Calculated properties

Crystal & Symmetry & System & Functional & Remark & Result \\
\hline
tetragonal Co4AlB & I422, #97 & - & OFR2 & - & D(E) averaged from about 0.4 eV below to about 0.4 eV above EF 1.006 states/eV per atom; spin polarization around the Fermi energy -59.62 %; highest spin moment of any atom 1.287 μB \\
eta-Fe5Si3 & - & substitutional Li impurity at the Fe site (8-fold site), 10% Li substitution & r2SCAN & doubtful & D(E) averaged from about 0.4 eV below to about 0.4 eV above EF 0.588 states/eV per atom; spin polarization around the Fermi energy -47.07 %; total spin magnetic moment of the cell 14.01 μB; highest spin moment of any atom 2.085 μB \\
triclinic InSnSe3 & P-1, #2 & - & PBEsol & doubtful: the average over energy may be far from the value at the Fermi level itself, and can even change the other way & D(E) averaged from about 0.4 eV below to about 0.4 eV above EF 0.217 states/eV per atom \\
trigonal NbSn4S8Se2 & P-3m1, #164 & substitutional Cl impurity at the Se site, site fraction 1/6 & vdW-DF2 & - & D(E) averaged from about 0.4 eV below to about 0.4 eV above EF 0.262 states/eV per atom \\
orthorhombic ordered W0.5Mo0.5C & Imm2, #44 & substitutional Se impurity at the C site (next to 4 Mo and 2 W), site fraction 1/16 & PBEsol & - & D(E) averaged from about 0.4 eV below to about 0.4 eV above EF 0.188 states/eV per atom \\
Ir2YO6 & P-31m & - & PBEsol & - & D(E) averaged from about 0.4 eV below to about 0.4 eV above EF 0.656 states/eV per atom; spin polarization around the Fermi energy -12.81 %; highest spin moment of any atom 0.693 μB \\
orthorhombic SrAgIn2 & Cmcm, #63 & neutral In on the Sr site, 32-site supercell & LDA & - & D(E) averaged from about 0.4 eV below to about 0.4 eV above EF 0.408 states/eV per atom \\
tetragonal NbWMo6 & P4/mmm, #123 & neutral Nb vacancy, 32-site supercell & HSEsol & - & D(E) averaged from about 0.4 eV below to about 0.4 eV above EF 0.475 states/eV per atom \\
monoclinic HfRuGe & Cc, #9 & substitutional Sn impurity at the Ge site (next to 3 Hf and 6 Ru), site fraction 1/12 & r²SCAN+SOC & - & D(E) averaged from about 0.4 eV below to about 0.4 eV above EF 0.351 states/eV per atom \\
tetragonal NbRu5NiAl5 & I-4m2, #119 & neutral Al vacancy (site 1 of 3), 24-site supercell & HSE06 & - & D(E) averaged from about 0.4 eV below to about 0.4 eV above EF 0.434 states/eV per atom \\
tetragonal ordered TiVGe0.5Si0.5 & P4mm, #99 & - & r²SCAN+rVV10 & - & D(E) averaged from about 0.4 eV below to about 0.4 eV above EF 0.551 states/eV per atom \\
tetragonal AuGeAs2 & I-42d, #122 & substitutional Ga impurity at the Au site, site fraction 1/8 & HSE06 & - & D(E) averaged from about 0.4 eV below to about 0.4 eV above EF 0.309 states/eV per atom \\
Ti4TaRu3Cu2 & Cm & neutral Ru-on-Ti antisite (site 3 of 4), 30-atom cell & PBEsol & - & D(E) averaged from about 0.4 eV below to about 0.4 eV above EF 0.710 states/eV per atom \\
orthorhombic Cu2GeS3 (copper germanium sulfide) & Imm2, #44 & substitutional Se impurity at the S site (next to 3 Cu and 1 Ge), site fraction 1/15 & PBEsol & - & D(E) averaged from about 0.4 eV below to about 0.4 eV above EF 0.149 states/eV per atom \\
triclinic Hf2Mo2C3 & P-1, #2 & neutral Hf self-interstitial, 35-site supercell & HSE06 & - & D(E) averaged from about 0.4 eV below to about 0.4 eV above EF 0.305 states/eV per atom \\
cubic perovskite BaNbO3 & Pm-3m & Cl substituting for O, 1 in 24 & HSE06 & doubtful & D(E) averaged from about 0.4 eV below to about 0.4 eV above EF 0.232 states/eV per atom \\